We ran HSE06 on r2SCAN geometries on an In atom (bonded to 5 O; 2.48 Å from the defect) at interstitial H (charge -1; as a hydroxyl; nearest metals In at 2.5 Å, In at 2.5 Å, In at 2.6 Å, In at 2.8 Å and In at 2.8 Å) in In₂O₃ with an amorphous structure (remark: such values missed their lab check, which had only other elements; a learned potential made the glass; it may ionize in a larger cell; metals trap two of the electrons, and in HSE06 such forms are almost never as stable as charge +1; includes a lasting rearrangement of the glass) and found that its quadrupole coupling C_Q of ¹¹⁵In is 279 MHz.
When the gas-phase reaction GeMe3I → GeMe2I + Me is calculated with a collision-limit estimate on ωB97M-V//PBE0-D3(BJ) (remark: not checked against measurements), the log10 of an upper bound on the high-pressure rate constant in s⁻¹ (200 °C) is -17.1, the log10 of an upper bound on the high-pressure rate constant in s⁻¹ (300 °C) is -10.9 and the log10 of an upper bound on the high-pressure rate constant in s⁻¹ (400 °C) is -6.5.
When the aqueous reaction H2O + [BF3(OH)]⁻ → HF + [BF2(OH)2]⁻ (undissociated molecules at 1 mol/L in pure water, no explicit solvent) is calculated with r2SCAN-D4/SMD//B3LYP-D4 (remark: ωB97M-V favors borates' fluorination far too much, to judge by measurements; the continuum hydrates HF too weakly), the Gibbs energy of reaction at 25 °C is 53.7 kJ/mol.
We ran r2SCAN+rVV10 with its own Born charges and ε∞ on Pb-alloyed RP Sr₃Ti₂O₇ (1 Sr → Pb per 2 f.u.) (stress-free, space group P1, the ideal Ruddlesden-Popper cell's axes a ≤ b, single domain at 0 K and fixed strain) (remark: this method missed its lab check; the cell is polar, so this may be a frozen ferroelectric's response) and found that its static permittivity along a is 181, its static permittivity along b is 117 and its static permittivity along c is 42.6.